DFT results

WC gives ordered Mg₀.₅Zn₀.₅Se (Pmn2₁) an energy of mixing from MgSe and ZnSe in the P42/mnm structure of 12.73 meV/atom.